DFT results

With HSE06, we obtain for BeZn3Se4(11-20) (R3m) (7.8 Å slab) a mean distance to the nearest neighbour of 2.328 Å, a distance between the film's outermost nuclei of 6.452 Å and a shortest distance between two atoms of 2.156 Å.

With HSEsol, we obtain for the (001) surface of KLiO (Cmce) (6.4 Å film) a calculated smallest direct gap of 3.047 eV.

With r²SCAN+D3(BJ)-ATM, we obtain for BaTa2O6(010) (C2/m) (7.8 Å slab) an electron affinity of 2.17 eV.

With HSE12, we obtain for the neutral Cu vacancy in BaYCuNiO5 (P4mm) (36-atom supercell) a net spin moment of the cell of 3 μB and a largest spin moment on one atom of 1.483 μB.